First-principles data

Q: What does r²SCAN give for a Ga atom (bonded to 4 O; 2.60 Å from the defect) at interstitial H (charge +1; as a hydroxyl; nearest metals Zn at 2.3 Å, Ga at 2.3 Å, Zn at 2.4 Å, Ga at 2.6 Å and Ga at 2.6 Å) in amorphous Ga-Zn mixed oxide with a molar Ga-to-Zn ratio of 1:1 (remark: not checked against measurements; a learned potential made the glass; without the cell's charged background, about 0.2 eV higher per unit of positive charge; with the core hole its sign may differ)?
A: The initial-state Ga 1s binding-energy shift (relative to its element's mean in the defect-free film) is -0.18 eV and the initial-state Ga 1s binding-energy shift (relative to the same atom without the defect) is 0.23 eV.

Q: What does r²SCAN give for a Ga atom (bonded to 4 O; 3.57 Å from the defect) at an O vacancy holding one H (charge -1; as H on metal; the missing O was bonded to 2 In and 2 Zn; nearest metals Zn at 1.7 Å, Zn at 1.9 Å, In at 2.4 Å, Zn at 2.5 Å and Ga at 3.2 Å) in amorphous In-Ga-Zn-O (In:Ga:Zn = 3:1:1) (remark: not checked against measurements; a learned potential made the glass; it may ionize in a larger cell; metals trap two of the electrons, and in HSE06 such forms are almost never as stable as charge +1; includes a lasting rearrangement of the glass; without the cell's charged background, about 0.2 eV higher per unit of positive charge; with the core hole its sign may differ)?
A: The initial-state Ga 1s binding-energy shift (relative to its element's mean in the defect-free film) is 0.03 eV and the initial-state Ga 1s binding-energy shift (relative to the same atom without the defect) is -0.08 eV.

Q: What does r²SCAN give for a Ga atom (bonded to 5 O; 2.40 Å from the defect) at interstitial H (charge +1; as a hydroxyl; nearest metals Ga at 2.4 Å, Zn at 2.5 Å, Ga at 2.6 Å, Ga at 3.0 Å and Ga at 3.1 Å) in amorphous Ga-Zn mixed oxide with a molar Ga-to-Zn ratio of 2:1 (remark: not checked against measurements; a learned potential made the glass; without the cell's charged background, about 0.2 eV higher per unit of positive charge; with the core hole its sign may differ)?
A: The initial-state Ga 1s binding-energy shift (relative to its element's mean in the defect-free film) is 0.45 eV and the initial-state Ga 1s binding-energy shift (relative to the same atom without the defect) is 0.13 eV.

Task: estimate the r²SCAN result for a Ga atom (bonded to 6 O; 3.64 Å from the defect) at an O vacancy holding two H (charge 0; as two H on metals; the missing O was bonded to 2 In and 2 Ga; nearest metals In at 1.9 Å, Ga at 2.1 Å, In at 2.1 Å, Ga at 2.9 Å and Ga at 3.4 Å) in amorphous In-Ga mixed oxide with a molar In-to-Ga ratio of 2:1 (remark: not checked against measurements; a learned potential made the glass; includes a lasting rearrangement of the glass; with the core hole its sign may differ).
Answer: initial-state Ga 1s binding-energy shift (relative to its element's mean in the defect-free film) 0.05 eV and initial-state Ga 1s binding-energy shift (relative to the same atom without the defect) -0.06 eV